First-principles data

PBEsol+D3 predicts that In2 S1 Se1 in R3m, No. 160 has a volume of 26.7 Å³ per atom.
DFT-PBEsol gives Pt8Pd3Au in C2/m a volume of 15.0 Å³ per atom.
DFT-r2SCAN gives Ag3 P1 S4 in Pmn2₁, No. 31 ((001) biaxial strain, ε = +0.5%) (remark: without LO-TO splitting) a top optical phonon of 531 cm⁻¹.
DFT-r2SCAN predicts that the tungsten vanadium sulfide WV₃S₈ in P6̄m2, No. 187 (at the lattice parameters of WMo₃S₈) has a density of states within about 0.4 eV of the Fermi level of 0.200 states/eV per atom, a spin polarisation near the Fermi level of -54.48 % and a largest spin moment on one atom of 0.960 μB.
r2SCAN-L gives the zirconium titanium molybdenum silicide ZrTiMo₂Si₂ in P4mm, No. 99 a volume of 16.4 Å³ per atom.
TASK predicts that the sodium barium tin chloride Na₂BaSnCl₆ in R3, No. 146 has a mean electron mass of 2.39 electron masses.
BLYP predicts that B2 Ga1 N1 Sb2 in P3m1, No. 156 has an energy of formation of 0.23 eV per atom.
DFT-PBEsol predicts that the aluminum gallium telluride AlGaTe₃ in Cc, No. 9 ((100) plane strained biaxially by +2%, remaining dimensions unchanged) has a calculated smallest direct gap of 0.592 eV.
DFT-HSE06 predicts that the Ba-La compound Ba₃La in Pmm2, No. 25 (at the lattice parameters of Ba₃Sr) (remark: doubtful) has a mean Fermi velocity of 1.885 10⁵ m/s.
PET-OMAD-S (machine-learned potential) gives SnGe9 in Imm2 a shear modulus (Hill average) of 34.70 GPa, a Young's modulus (Hill average) of 87.09 GPa, a Poisson's ratio (Hill average) of 0.255, a Vickers hardness (empirical estimate) of 5.239 GPa, a longitudinal speed of sound in a polycrystal of 4.433 km/s and a transverse speed of sound in a polycrystal of 2.542 km/s.
TPSSh predicts that Br2 H1 K1 in R3̄m, No. 166 (-3.6% strain along [11̄00], no Poisson relaxation) has a calculated smallest direct gap of 5.658 eV.
DFT-r2SCAN predicts that Zn2ZrTi in P4mm has a resistivity from phonons at 300 K (in the basal plane) of 45.09 μΩ cm, a resistivity from phonons at 300 K (along c) of 92.67 μΩ cm, an electron-phonon coupling constant λ of 0.719 and an electrons' mean free path at 300 K of 2.786 nm.
MACE-MPA-0 (machine-learned potential) gives the barium copper phosphide BaCu₂P₄ in Fddd, No. 70 an energy of formation of -0.29 eV per atom.
DFT-HSE06 predicts that chalcopyrite CdSnP₂ in I4̄2d, No. 122 (+4.5% [001]/[100] shear strain) has a calculated band gap of 1.02 eV. When unstrained CdSnP2 (chalcopyrite, I-42d) is measured, the band gap is 1.17 eV (298 K, direct).
optB88-vdW gives the calcium cobalt ruthenium germanide CaCoRuGe₂ in I4̄m2, No. 119 a density of states within about 0.2 eV of the Fermi level of 0.608 states/eV per atom.
DFT-PBEsol gives the scandium molybdenum nitride ScMoN₃ in Pmc2₁, No. 26 (remark: doubtful) a mean electronic relative permittivity of 11.77 and a long-wavelength refractive index (mean over directions) of 3.431.